## MoPt2Si3 (space group Pmc2_1, No. 26), cobalt substitutional on platinum (Co_Pt) (10-fold site), 1 in 8
GGA-PBEsol results
substitution energy: 0.5 eV

## rock-salt ScS, tantalum substitutional on scandium (Ta_Sc), 1 in 16
r2SCAN meta-GGA results
substitution energy: 3.7 eV

## Pd7In (space group Fm-3m, No. 225), lead substitutional on indium (Pb_In), 1 in 4
HSE06 hybrid DFT results
substitution energy: 0.5 eV

## Hg3Zn5S5Se3 (space group P3m1, No. 156), bromine substitutional on selenium (Br_Se) (next to 4 Hg), 1 in 9
BEEF-vdW results
remark: doubtful: it includes the strain energy of another functional's geometry
substitution energy: -0.2 eV